Computed values

r2SCAN with spin-orbit coupling predicts that In4AsP3 [I-42m] has an energy separation between the valence-band maximum and the split-off band in r2SCAN of 0.158 eV, a r2SCAN spin splitting at the valence band maximum of 0.000 meV, a r2SCAN spin splitting at the conduction band minimum of 0.000 meV, a linear spin-splitting coefficient at the conduction band minimum (r2SCAN) of 0.00 eV Å and a proportion of Rashba-type spin texture at the CB edge calculated with r²SCAN of 0.00 %.
r2SCAN with spin-orbit coupling gives Mg3HgTe4 [P-43m] an energy separation between the valence-band maximum and the split-off band in r2SCAN of 0.793 eV, a r2SCAN spin splitting at the valence band maximum of 0.000 meV, a r2SCAN spin splitting at the conduction band minimum of 0.000 meV, a linear spin-splitting coefficient at the conduction band minimum (r2SCAN) of 0.00 eV Å and a proportion of Rashba-type spin texture at the CB edge calculated with r²SCAN of 0.00 %.
r2SCAN with spin-orbit coupling gives ZnAlSbTe [R3m] an energy separation between the valence-band maximum and the split-off band in r2SCAN of 0.692 eV, a r2SCAN spin splitting at the valence band maximum of 0.000 meV, a VBM k-linear spin-splitting strength (r2SCAN+SOC) of 0.01 eV Å, a proportion of Rashba-type spin texture at the VB edge calculated with r²SCAN of 0.00 % and a r2SCAN spin splitting at the conduction band minimum of 0.000 meV.